| formula | symmetry | case | method | lattice parameter a [Å] | unit cell dimension b [Å] | c lattice constant [Å] | avg. dopant–NN distance (20 neighbors) [Å] | relative change in mean atomic volume [%] |
|---|---|---|---|---|---|---|---|---|
| Al2CuYb | No. 12 | substitutional scandium impurity at the ytterbium site (20-fold site), 1 out of 9 | DFT (r2SCAN) | 9.342 | 5.396 | 8.925 | 3.280 | -0.876 |